Calculated properties

When Pt2IrSi3 (space group P4/mmm) is calculated with PBEsol+SOC, the density of states within about 0.2 eV of the Fermi level is 0.429 states/eV per atom.
When tetragonal Hf2TaIr (space group No. 123) (on the lattice of Hf2TaNi) is calculated with optB88-vdW, the density of states within about 0.2 eV of the Fermi level is 0.902 states/eV per atom and the mean Fermi velocity is 3.471 10⁵ m/s.
We ran TPSS on rhombohedral MgZn4Te5 (space group No. 166) and found that its density of states within about 0.2 eV of the Fermi level is 0.372 states/eV per atom.
When trigonal Ti3AlC2N2 (space group No. 156) is calculated with DFT-HSE06, the density of states within about 0.2 eV of the Fermi level is 0.247 states/eV per atom.
We ran rVV10 on rhombohedral Zr2TiTe6 (space group No. 148) and found that its density of states within about 0.2 eV of the Fermi level is 0.438 states/eV per atom, its shear modulus (Hill average) is 18.73 GPa, its Young's modulus (Hill average) is 46.80 GPa, its elastic constant C11 is 69.95 GPa, its elastic constant C12 is 17.94 GPa and its elastic constant C13 is 16.70 GPa.
When TaPtGe (space group P21/m) is calculated with DFT-r2SCAN, the density of states within about 0.2 eV of the Fermi level is 0.345 states/eV per atom, the shear modulus (Hill average) is 74.07 GPa, the Young's modulus (Hill average) is 197.1 GPa, the Poisson's ratio (Hill average) is 0.330, the longitudinal speed of sound in a polycrystal is 4.366 km/s and the transverse speed of sound in a polycrystal is 2.198 km/s.
We ran DFT-r2SCAN on Ni3Sn-type LaAl3 (space group P63/mmc) (remark: doubtful) and found that its density of states within about 0.2 eV of the Fermi level is 0.290 states/eV per atom.
We ran DFT-r2SCAN on T′-lanthanum copper oxide (-2.25% biaxial strain in the (100) plane) and found that its density of states within about 0.2 eV of the Fermi level is 0.113 states/eV per atom, its energy relative to the unstrained cell is 9.565 meV/atom and its mean in-plane stress, positive in tension is -4.976 GPa.
We ran DFT-r2SCAN on hexagonal TiZn3 (space group No. 194) and found that its density of states within about 0.2 eV of the Fermi level is 0.459 states/eV per atom.
When orthorhombic IrCu3 (space group No. 47) is calculated with DFT (LDA), the density of states within about 0.2 eV of the Fermi level is 0.697 states/eV per atom and the mean Fermi velocity is 4.534 10⁵ m/s.
We ran rev-vdW-DF2 on orthorhombic Hf2MoN3 (space group No. 71) and found that its density of states within about 0.2 eV of the Fermi level is 0.365 states/eV per atom.
We ran DFT-HSE06 on SrPt2ZnGa (space group I-4m2) and found that its density of states within about 0.2 eV of the Fermi level is 0.345 states/eV per atom.
When tetragonal CoCuSn2 (space group No. 119) is calculated with PBEsol+SOC, the density of states within about 0.2 eV of the Fermi level is 0.645 states/eV per atom, the largest spin moment on one atom is 0.798 μB and the largest orbital moment on one atom, in size is 0.082 μB.
We ran DFT-r2SCAN on Ta2Al (space group P63/mmc) and found that its density of states within about 0.2 eV of the Fermi level is 0.591 states/eV per atom.
When Sc2TiGeC (space group P4/mmm) is calculated with TASK, the density of states within about 0.2 eV of the Fermi level is 0.614 states/eV per atom.
We ran DFT-r2SCAN on tetragonal RhIr2Mg3 (space group No. 123) and found that its density of states within about 0.2 eV of the Fermi level is 0.652 states/eV per atom.
We ran rev-vdW-DF2 on monoclinic HfMoGe4 (space group No. 12) (on the lattice of NbMoGe4) and found that its density of states within about 0.2 eV of the Fermi level is 0.307 states/eV per atom.
When hexagonal Ti2Pd2InGa (space group No. 187) is calculated with SCAN, the density of states within about 0.2 eV of the Fermi level is 0.631 states/eV per atom.
When orthorhombic TiW2Co (space group No. 44) is calculated with HSEsol, the density of states within about 0.2 eV of the Fermi level is 0.450 states/eV per atom, the spin polarisation near the Fermi level is 8.10 % and the largest spin moment on one atom is 1.909 μB.
We ran r2SCAN+SOC on α-TiAu and found that its density of states within about 0.2 eV of the Fermi level is 0.499 states/eV per atom.
When tetragonal CrO (chromous oxide) (space group No. 131) is calculated with rev-vdW-DF2 (remark: not the ground state), the density of states within about 0.2 eV of the Fermi level is 0.612 states/eV per atom, the mean Fermi velocity is 2.664 10⁵ m/s, the spin polarisation near the Fermi level is 46.34 % and the largest spin moment on one atom is 2.935 μB.
We ran DFT-HSE06 on Ga2NSb (space group Pmc21) (at 2 GPa) and found that its density of states within about 0.2 eV of the Fermi level is 0.124 states/eV per atom.
When tetragonal PdNiSi (space group No. 129) (on the lattice of PdNiGe) is calculated with r2SCAN+rVV10, the density of states within about 0.2 eV of the Fermi level is 0.146 states/eV per atom.
When Cr2AlB (space group P63/mmc) (+1.6% uniaxial strain along [11-20], other dimensions held) is calculated with r2SCAN+rVV10, the density of states within about 0.2 eV of the Fermi level is 0.789 states/eV per atom, the energy relative to the unstrained cell is 2.735 meV/atom and the uniaxial stress, positive in tension is 4.958 GPa.
When trigonal IrPt2Al2 (space group No. 164) (at 20 GPa) is calculated with DFT-PBEsol, the density of states within about 0.2 eV of the Fermi level is 0.213 states/eV per atom.
We ran MS-B86bl on cubic Ta3Si (space group No. 221) and found that its density of states within about 0.2 eV of the Fermi level is 0.959 states/eV per atom and its mean Fermi velocity is 3.149 10⁵ m/s.
We ran DFT-PBEsol on AlNiP (space group P63/mmc) and found that its density of states within about 0.2 eV of the Fermi level is 0.469 states/eV per atom.
When La4N3 (space group I4/mmm) is calculated with DFT-HSE06, the density of states within about 0.2 eV of the Fermi level is 0.318 states/eV per atom.
We ran DFT-PBEsol on orthorhombic CoBiS (space group No. 31) (+2.25% biaxial strain in the (010) plane, other dimensions held) and found that its density of states within about 0.2 eV of the Fermi level is 0.483 states/eV per atom, its energy relative to the unstrained cell is 14.26 meV/atom and its mean in-plane stress, positive in tension is 5.445 GPa.
We ran AM05 on Fe2RuAl3 (space group P4/mmm) and found that its density of states within about 0.2 eV of the Fermi level is 0.946 states/eV per atom, its spin polarisation near the Fermi level is -49.63 % and its largest spin moment on one atom is 0.775 μB.
We ran DFT-HSE06 on tetragonal Ni2B (dinickel boride) (space group No. 140) (at 3 GPa) and found that its density of states within about 0.2 eV of the Fermi level is 0.371 states/eV per atom.
When rhombohedral Ca3La2 (space group No. 166) (at 8 GPa) is calculated with DFT-HSE06, the density of states within about 0.2 eV of the Fermi level is 0.877 states/eV per atom.